DFT results

amorphous (SiO₂)₀.₆₃(GeO₂)₀.₂₅(ZrO₂)₀.₁₂
functional: r²SCAN+rVV10
remark: a learned potential made the glass; the cells have voids
electronic dielectric constant: 2.46
static relative permittivity: 5.43

amorphous 55In₂O₃·24.8WO₃·20.2ZnO
functional: r²SCAN+rVV10
remark: a learned potential made the glass
electronic dielectric constant: 4.44
static relative permittivity: 18.8

amorphous 71.8TiO₂·16Ta₂O₅·12.2Bi₂O₃
functional: r²SCAN+rVV10
remark: a learned potential made the glass
electronic dielectric constant: 5.11
static relative permittivity: 29.2

amorphous (ZnO)₀.₇₄(SnO₂)₀.₂₆
functional: r²SCAN+rVV10
remark: a learned potential made the glass
electronic dielectric constant: 4.32
static relative permittivity: 14.0

amorphous Ge₃₂Se₆₈
functional: r²SCAN+rVV10
remark: a learned potential made the glass
electronic dielectric constant: 6.19
static relative permittivity: 8.85

amorphous Ge₂₄Sb₁₉Se₄₄S₁₃
functional: r²SCAN+rVV10
remark: a learned potential made the glass
electronic dielectric constant: 9.31
static relative permittivity: 17.4

amorphous 72.2SnO₂·11.1In₂O₃·16.7WO₃
functional: r²SCAN+rVV10
remark: a learned potential made the glass
electronic dielectric constant: 4.28
static relative permittivity: 14.8

amorphous Si₅Se₉₅
functional: r²SCAN+rVV10
remark: a learned potential made the glass
electronic dielectric constant: 7.01
static relative permittivity: 8.46

amorphous 94.7HfO₂·5.3Nb₂O₅
functional: r²SCAN+rVV10
remark: a learned potential made the glass
electronic dielectric constant: 4.59
static relative permittivity: 22.6

amorphous Si₅₈H₄₂ (at.%, mass density 1.881 g cm⁻³)
functional: r²SCAN+rVV10
remark: a learned potential made the glass
electronic dielectric constant: 8.57
static relative permittivity: 10.2

amorphous Si₄₂.₁N₅₀.₂H₇.₇ (at.%, mass density 2.9 g cm⁻³)
functional: r²SCAN+rVV10
remark: a learned potential made the glass
electronic dielectric constant: 4.63
static relative permittivity: 9.23

amorphous 78ZrO₂·22Ta₂O₅
functional: r²SCAN+rVV10
remark: a learned potential made the glass
electronic dielectric constant: 4.67
static relative permittivity: 23.5

amorphous 38.5Ta₂O₅·46.2ZrO₂·15.4La₂O₃
functional: r²SCAN+rVV10
remark: a learned potential made the glass
electronic dielectric constant: 4.38
static relative permittivity: 23.4

amorphous Si₅B₆₀N₂₇H₈ (at.%, mass density 2.475 g cm⁻³)
functional: r²SCAN+rVV10
remark: a learned potential made the glass
electronic dielectric constant: 8.79
static relative permittivity: 12.4

amorphous Si₀.₈₇Al₀.₁₃O₀.₅₇₈N₀.₉₀₄
functional: r²SCAN+rVV10
remark: a learned potential made the glass
electronic dielectric constant: 3.44
static relative permittivity: 7.45

amorphous 77.3SiO₂·22.7Y₂O₃
functional: r²SCAN+rVV10
remark: a learned potential made the glass
electronic dielectric constant: 2.81
static relative permittivity: 8.98

amorphous Hf₀.₇₄La₀.₂₆O₀.₉₁₆N₀.₆₃₆
functional: r²SCAN+rVV10
remark: a learned potential made the glass
electronic dielectric constant: 5.50
static relative permittivity: 24.8

amorphous 73.3SiO₂·22TiO₂·4.7Al₂O₃
functional: r²SCAN+rVV10
remark: a learned potential made the glass
electronic dielectric constant: 2.55
static relative permittivity: 5.44

amorphous 54ZnO·30GeO₂·16SnO₂
functional: r²SCAN+rVV10
remark: a learned potential made the glass
electronic dielectric constant: 3.77
static relative permittivity: 12.0

amorphous (ZnO)₀.₇₂₄(In₂O₃)₀.₁₄₉(SnO₂)₀.₁₂₆
functional: r²SCAN+rVV10
remark: a learned potential made the glass
electronic dielectric constant: 4.48
static relative permittivity: 16.4

amorphous Zn55Sn30Ga15 oxide
functional: r²SCAN+rVV10
remark: a learned potential made the glass
electronic dielectric constant: 4.14
static relative permittivity: 14.6

amorphous Ge₁₃Te₈Se₅₃S₂₆
functional: r²SCAN+rVV10
remark: a learned potential made the glass
electronic dielectric constant: 6.39
static relative permittivity: 8.38

amorphous 45.5HfO₂·34.7ZrO₂·12.6La₂O₃·7.2Al₂O₃
functional: r²SCAN+rVV10
remark: a learned potential made the glass
electronic dielectric constant: 4.23
static relative permittivity: 20.9

amorphous Si₀.₅₇Ca₀.₄₃O₀.₉₃₈N₀.₄₂₁
functional: r²SCAN+rVV10
remark: a learned potential made the glass
electronic dielectric constant: 3.11
static relative permittivity: 10.0

amorphous In67Si15Sn10Zn8 oxide
functional: r²SCAN+rVV10
remark: a learned potential made the glass
electronic dielectric constant: 4.05
static relative permittivity: 13.5

amorphous 71HfO₂·29Al₂O₃
functional: r²SCAN+rVV10
remark: a learned potential made the glass
electronic dielectric constant: 3.82
static relative permittivity: 15.5

amorphous 65.9ZnO·13.6Ga₂O₃·20.5MgO
functional: r²SCAN+rVV10
remark: a learned potential made the glass
electronic dielectric constant: 3.75
static relative permittivity: 12.6

amorphous 97.4SiO₂·2.6La₂O₃
functional: r²SCAN+rVV10
remark: a learned potential made the glass; the cells have voids
electronic dielectric constant: 2.20
static relative permittivity: 4.28

amorphous Ge₃₁Te₃₇Se₃₂
functional: r²SCAN+rVV10
remark: a learned potential made the glass
electronic dielectric constant: 10.5
static relative permittivity: 19.2

amorphous 24.2In₂O₃·48.4SnO₂·27.3GeO₂
functional: r²SCAN+rVV10
remark: a learned potential made the glass
electronic dielectric constant: 4.09
static relative permittivity: 13.8

amorphous (In₂O₃)₀.₆₂₆(ZnO)₀.₃₇₄
functional: r²SCAN+rVV10
remark: a learned potential made the glass
electronic dielectric constant: 4.54
static relative permittivity: 16.0

amorphous Si₀.₈₈Zr₀.₁₂O₀.₈₇₈N₀.₇₄₈
functional: r²SCAN+rVV10
remark: a learned potential made the glass
electronic dielectric constant: 3.49
static relative permittivity: 8.75